Simulation summary

Formula	Symmetry	Theory	E_form [eV/atom]
MoAsTe	P6_3/mmc, no. 194	r²SCAN+rVV10	-0.28